TASK run on O vacancy with 2 N in place of 2 O beside it near the interface of amorphous SiO2 on β-Ga2O3(-201), 1.0 Å inside β-phase Ga2O3 from interface #1 (remark: one site in one model; a metastable level in HSE06; the defect moves or rebonds away from this site; includes a wider rearrangement of the stack; the same calculation in HSE06 missed its lab check) finished: Fermi-level position of the +2/+1 charge-state crossover above the β-Ga2O3 VBM = 1.00 eV
HISS run on W on Ga's site with added H near the interface of amorphous Al2O3 on β-Ga2O3(-201), 2.3 Å inside β-phase Ga2O3 from interface #1 (remark: one site in one model; the passivant doesn't stay bonded at the defect; its depth differs with its charge; not checked against measurements) finished: Fermi-level position of the +4/+3 charge-state crossover above the β-Ga2O3 VBM = 2.71 eV, Fermi-level position of the +3/+2 charge-state crossover above the β-Ga2O3 VBM = 3.54 eV, Fermi-level position of the +2/0 charge-state crossover above the β-Ga2O3 VBM = 5.06 eV